| Crystal | Case | Method | Remark | Result |
|---|---|---|---|---|
| amorphous In-Ga-Zn oxide (In:Ga:Zn = 2:3:1) | Zn atom (bonded to 4 O; 3.52 Å from the defect) at an O vacancy (charge 0; the missing O was bonded to 2 In and 2 Ga; nearest metals Ga at 1.6 Å, In at 2.0 Å, In at 2.2 Å, Ga at 2.2 Å and Zn at 3.5 Å) | LAK on r²SCAN geometries | such values missed their lab check; a learned potential made the glass | ⁶⁷Zn quadrupole coupling C_Q (eQV_zz/h) 29.0 MHz |
| amorphous ternary oxide containing indium and zinc in a mole ratio of 1 to 2 | Zn atom (bonded to 4 O at 1.95 to 2.14 Å), pristine, quenched model 7 | r²SCAN with semicore states | such values missed their lab check; a learned potential made the glass | ⁶⁷Zn quadrupole coupling C_Q (eQV_zz/h) 25.1 MHz |
| amorphous Ga-Zn oxide (Ga:Zn = 1:5) | Zn atom (bonded to 5 O; 3.78 Å from the defect) at an O vacancy holding two H (charge 0; as two H on metals; the missing O was bonded to 4 Zn; nearest metals Zn at 2.0 Å, Zn at 2.1 Å, Zn at 2.4 Å, Zn at 2.8 Å and Zn at 2.9 Å) | HSE06 on r²SCAN geometries | such values missed their lab check; a learned potential made the glass; includes a lasting rearrangement of the glass | ⁶⁷Zn quadrupole coupling C_Q (eQV_zz/h) 26.1 MHz |
| amorphous phase of In-Ga-Zn-O with 1:2:1 cation stoichiometry | Zn atom (bonded to 4 O at 1.96 to 2.12 Å), pristine, quenched model 8 | LAK on r²SCAN geometries | such values missed their lab check; a learned potential made the glass | ⁶⁷Zn quadrupole coupling C_Q (eQV_zz/h) -21.2 MHz |
| amorphous In-Zn oxide (In:Zn = 1:1) | Zn atom (bonded to 4 O; 3.91 Å from the defect) at an O vacancy (charge 0; the missing O was bonded to 1 In and 2 Zn; nearest metals Zn at 1.4 Å, Zn at 1.7 Å, In at 1.9 Å, Zn at 3.4 Å and Zn at 3.5 Å) | r2SCAN | such values missed their lab check; a learned potential made the glass | ⁶⁷Zn quadrupole coupling C_Q (eQV_zz/h) 22.8 MHz; electric field gradient asymmetry parameter 0.40 |
| amorphous ternary oxide containing gallium and zinc in a mole ratio of 2 to 1 | Zn atom (bonded to 4 O; 3.78 Å from the defect) at an O vacancy holding one H (charge +1; as H on metal; the missing O was bonded to 3 Ga; nearest metals Ga at 1.6 Å, Ga at 2.7 Å, Ga at 3.2 Å, Ga at 3.4 Å and Zn at 3.4 Å) | HSE06 on r²SCAN geometries | such values missed their lab check; a learned potential made the glass | ⁶⁷Zn quadrupole coupling C_Q (eQV_zz/h) 25.0 MHz |
| amorphous phase of In-Ga-Zn-O with 1:1:4 cation stoichiometry | Zn atom (bonded to 4 O; 3.98 Å from the defect) at an O vacancy (charge +2; the missing O was bonded to 4 Zn; nearest metals Zn at 1.9 Å, Zn at 2.0 Å, Zn at 2.2 Å, Zn at 2.5 Å and Zn at 3.4 Å) | LAK on r²SCAN geometries | such values missed their lab check; a learned potential made the glass; includes a lasting rearrangement of the glass | ⁶⁷Zn quadrupole coupling C_Q (eQV_zz/h) 50.2 MHz |
| amorphous In-Ga-Zn oxide (In:Ga:Zn = 1:1:2) | Zn atom (bonded to 4 O; 3.23 Å from the defect) at an O vacancy with one H 3.4 Å away (charge -1; as H on metal; the missing O was bonded to 1 Ga and 3 Zn; the metals nearest to the vacant site are Zn at 1.5 Å, Ga at 1.6 Å, Zn at 2.8 Å, Zn at 3.3 Å and Zn at 3.4 Å) | r2SCAN | such values missed their lab check; a learned potential made the glass; metals trap two of the electrons, and in HSE06 such forms are almost never as stable as charge +1; the sign means little, as η is near 1 | ⁶⁷Zn quadrupole coupling C_Q (eQV_zz/h) 18.0 MHz; electric field gradient asymmetry parameter 0.91 |
| amorphous ternary oxide containing indium and zinc in a mole ratio of 2 to 1 | Zn atom (bonded to 4 O; 3.93 Å from the defect) at an O vacancy holding two H (charge +2; as one H on metal and a hydroxyl; the missing O was bonded to 1 In and 2 Zn; nearest metals Zn at 1.7 Å, In at 2.1 Å, Zn at 2.5 Å, In at 3.4 Å and In at 3.5 Å) | HSE06 on r²SCAN geometries | such values missed their lab check; a learned potential made the glass; the sign means little, as η is near 1 | ⁶⁷Zn quadrupole coupling C_Q (eQV_zz/h) -12.7 MHz |
| amorphous ternary oxide containing gallium and zinc in a mole ratio of 5 to 1 | Zn atom (bonded to 4 O; 3.37 Å from the defect) at interstitial H (charge -1; as H on metal; nearest metals Ga at 1.6 Å, Zn at 2.0 Å, Ga at 3.1 Å, Zn at 3.1 Å and Zn at 3.2 Å) | HSE06 on r²SCAN geometries | such values missed their lab check; a learned potential made the glass; usually not the lowest form at this charge; includes a lasting rearrangement of the glass | ⁶⁷Zn quadrupole coupling C_Q (eQV_zz/h) 12.4 MHz |
| amorphous ternary oxide containing gallium and zinc in a mole ratio of 1 to 2 | Zn atom (bonded to 4 O; 2.45 Å from the defect) at interstitial H (charge -1; as a hydroxyl; nearest metals Ga at 2.3 Å, Zn at 2.4 Å, Ga at 2.6 Å, Ga at 2.7 Å and Zn at 2.8 Å) | LAK on r²SCAN geometries | such values missed their lab check; a learned potential made the glass; it may ionize in a larger cell; metals trap two of the electrons, and in HSE06 such forms are almost never as stable as charge +1 | ⁶⁷Zn quadrupole coupling C_Q (eQV_zz/h) -22.3 MHz |
| amorphous phase of In-Ga-Zn-O with 5:1:6 cation stoichiometry | Zn atom (bonded to 4 O; 3.95 Å from the defect) at interstitial H (charge -1; as H on metal; nearest metals Zn at 1.6 Å, Zn at 1.7 Å, In at 3.1 Å, In at 3.4 Å and Zn at 3.4 Å) | HSE06 on r²SCAN geometries | such values missed their lab check; a learned potential made the glass; usually not the lowest form at this charge; includes a lasting rearrangement of the glass | ⁶⁷Zn quadrupole coupling C_Q (eQV_zz/h) -23.4 MHz |
| amorphous In-Zn oxide (In:Zn = 1:5) | Zn atom (bonded to 4 O; 3.19 Å from the defect) at an O vacancy (charge +2; the missing O was bonded to 3 In and 1 Zn; nearest metals In at 2.3 Å, In at 2.4 Å, In at 2.7 Å, Zn at 2.8 Å and Zn at 3.2 Å) | HSE06 on r²SCAN geometries | such values missed their lab check; a learned potential made the glass | ⁶⁷Zn quadrupole coupling C_Q (eQV_zz/h) 24.5 MHz |
| amorphous In-Ga-Zn oxide (In:Ga:Zn = 1:3:6) | Zn atom (bonded to 4 O and 1 H; to 5 O without the defect; 1.87 Å from the defect) at an O vacancy holding one H (charge -1; as H on metal; the missing O was bonded to 2 Ga and 2 Zn; nearest metals Zn at 1.8 Å, Zn at 2.2 Å, Ga at 2.7 Å, Ga at 3.1 Å and Ga at 3.4 Å) | r2SCAN | such values missed their lab check; a learned potential made the glass; it may ionize in a larger cell; metals trap two of the electrons, and in HSE06 such forms are almost never as stable as charge +1; the sign means little, as η is near 1 | ⁶⁷Zn quadrupole coupling C_Q (eQV_zz/h) -14.4 MHz; electric field gradient asymmetry parameter 0.90 |
| amorphous In-Zn oxide (In:Zn = 1:3) | Zn atom (bonded to 4 O; 3.17 Å from the defect) at interstitial H (charge -1; as a hydroxyl; nearest metals Zn at 2.5 Å, Zn at 2.6 Å, Zn at 2.7 Å, Zn at 2.7 Å and In at 2.9 Å) | HSE06 on r²SCAN geometries | such values missed their lab check; a learned potential made the glass; it may ionize in a larger cell; metals trap two of the electrons, and in HSE06 such forms are almost never as stable as charge +1; includes a lasting rearrangement of the glass | ⁶⁷Zn quadrupole coupling C_Q (eQV_zz/h) 14.9 MHz |
| amorphous ternary oxide containing gallium and zinc in a mole ratio of 1 to 1 | Zn atom (bonded to 4 O; 3.79 Å from the defect) at interstitial H (charge +1; as a hydroxyl; nearest metals Ga at 2.4 Å, Zn at 2.4 Å, Ga at 2.7 Å, Ga at 2.7 Å and Zn at 2.9 Å) | r2SCAN | such values missed their lab check; a learned potential made the glass; includes a lasting rearrangement of the glass | ⁶⁷Zn quadrupole coupling C_Q (eQV_zz/h) 21.4 MHz; electric field gradient asymmetry parameter 0.46 |
| amorphous In-Ga-Zn oxide (In:Ga:Zn = 2:1:3) | Zn atom (bonded to 4 O; 3.85 Å from the defect) at an O vacancy holding two H (charge 0; as two H on metals; the missing O was bonded to 3 In and 1 Zn; nearest metals In at 2.0 Å, Zn at 2.3 Å, In at 2.5 Å, In at 2.5 Å and Zn at 2.6 Å) | r2SCAN | such values missed their lab check; a learned potential made the glass | ⁶⁷Zn quadrupole coupling C_Q (eQV_zz/h) -17.8 MHz; electric field gradient asymmetry parameter 0.79 |
| amorphous phase of In-Ga-Zn-O with 3:2:1 cation stoichiometry | Zn atom (bonded to 5 O; 2.35 Å from the defect) at interstitial H (charge -1; as a hydroxyl; nearest metals Zn at 2.2 Å, Zn at 2.4 Å, Zn at 2.5 Å, In at 3.0 Å and In at 3.1 Å) | LAK on r²SCAN geometries | such values missed their lab check; a learned potential made the glass; the structure isn't a minimum in HSE06; it may ionize in a larger cell; metals trap two of the electrons, and in HSE06 such forms are almost never as stable as charge +1 | ⁶⁷Zn quadrupole coupling C_Q (eQV_zz/h) 16.2 MHz |
| amorphous In-Ga-Zn oxide (In:Ga:Zn = 2:1:2) | Zn atom (bonded to 4 O at 1.93 to 2.03 Å) (the higher in coupling of 2 such), defect-free, quenched sample 6 | r²SCAN with semicore states | such values missed their lab check; a learned potential made the glass | ⁶⁷Zn quadrupole coupling C_Q (eQV_zz/h) 19.2 MHz |
| amorphous In-Ga-Zn oxide (In:Ga:Zn = 1:3:2) | Zn atom (bonded to 3 O; to 4 O without the defect; 2.06 Å from the defect) at an O vacancy (charge 0; the missing O was bonded to 1 In, 2 Ga and 1 Zn; nearest metals In at 1.6 Å, Ga at 2.0 Å, Zn at 2.1 Å, Ga at 2.2 Å and Zn at 3.6 Å) | HSE06 on r²SCAN geometries | such values missed their lab check; a learned potential made the glass | ⁶⁷Zn quadrupole coupling C_Q (eQV_zz/h) 28.9 MHz |
| InGaZnO₄ (amorphous, low density, 5.53 g/cm³) | Zn atom (bonded to 4 O; 3.49 Å from the defect) at interstitial H (charge +1; as a hydroxyl; nearest metals Zn at 2.4 Å, Ga at 2.7 Å, Zn at 2.8 Å, Ga at 2.8 Å and Zn at 2.9 Å) | LAK on r²SCAN geometries | such values missed their lab check; a learned potential made the glass | ⁶⁷Zn quadrupole coupling C_Q (eQV_zz/h) 18.1 MHz |